Calculated properties

Crystal  Space group  System  Functional  Remark  Result
Au₂RhY(100)  I4/mmm, no. 139  8.0 Å thin film  HSE06  doubtful: it includes the strain energy of another functional's geometry  surface energy 1.6 J/m2
AlNb₅  C2/m, no. 12  Ga dopant on an Al site, 1 of 4 replaced  HSE06  -  density of states within about 0.4 eV of the Fermi level 0.733 states/eV per atom
CuRh₂Sn₂  Pmma, no. 51  neutral Cu on the Rh site (11-fold site), 30-atom supercell, elemental reference states  PET-OMAD-S (machine-learned potential)  -  formation energy 0.9 eV
CdIr₄Mo₁₁  P1, no. 1  intermediate pair  HSE06  -  density of states within about 0.4 eV of the Fermi level 0.714 states/eV per atom